Computed values

1. tetragonal PrNaO2 (I41/amd, #141), Zr(Pr), optimal growth conditions for forming the defect: r2SCAN with HSE06 band edges (remark: further charges may be stable) defect formation energy at mid-gap -0.38 eV
2. Sr2InNbO6 (P21/c), La on Sr's site, in the growth that favours it most: r2SCAN with HSE06 band edges (remark: further charges may be stable) defect formation energy at mid-gap -0.79 eV
3. orthorhombic MoMgTeO6 (P21212, #18), V(O), Wyckoff position 4c at (0.15, 0.28, 0.57), growth conditions giving the defect its lowest formation energy: r2SCAN+rVV10 with HSE06 band edges (remark: further charges may be stable) defect formation energy at mid-gap 1.27 eV
4. orthorhombic ordered Mg0.5Zn0.5O (Pmc21, #26), V(Mg), optimal growth conditions for forming the defect: r2SCAN with HSE06 band edges defect formation energy at mid-gap 3.62 eV
5. orthorhombic ordered BaSe0.25S0.75 (Cmmm, #65), V(Se), optimal growth conditions for forming the defect: r2SCAN+rVV10 with HSE06 band edges (remark: further charges may be stable) defect formation energy at mid-gap -1.34 eV
6. rhombohedral TbLiSe2 (R-3m, #166), Li(Tb), optimal growth conditions for forming the defect: r2SCAN with HSE06 band edges (remark: further charges may be stable) defect formation energy at mid-gap 0.14 eV
7. rhombohedral ordered Mg0.5Cd0.5Te0.5Se0.5 (R3m, #160), Li(Mg), optimal growth conditions for forming the defect: r2SCAN+rVV10 with HSE06 band edges defect formation energy at mid-gap -0.26 eV
8. tetragonal SrS2 (I4/mcm, #140), As(S), optimal growth conditions for forming the defect: r2SCAN with HSE06 band edges defect formation energy at mid-gap 1.98 eV
9. tetragonal ZnCu2GeTe4 (I-4, #82), V(Cu), Wyckoff site 2a, (x, y, z) = (0, 0, 0), atomic chemical potentials minimizing the defect formation energy: r2SCAN+rVV10 with HSE06 band edges defect formation energy at mid-gap 0.02 eV
10. triclinic PtSi3As2 (P1, #1), Te(As), Wyckoff site 1a, (x, y, z) = (0.44, 0.69, 0.31), atomic chemical potentials minimizing the defect formation energy: r2SCAN with HSE06 band edges (remark: further charges may be stable) defect formation energy at mid-gap 0.80 eV
11. defect chalcopyrite Al2HgSe4, N(Se), optimal growth conditions for forming the defect: r2SCAN with HSE06 band edges (remark: further charges may be stable) defect formation energy at mid-gap 2.57 eV
12. triclinic GaZn3AgS5 (P1, #1), Si(Ga), Wyckoff site 1a, (x, y, z) = (0.51, 0.73, 0.2), atomic chemical potentials minimizing the defect formation energy: r2SCAN with HSE06 band edges defect formation energy at mid-gap 0.47 eV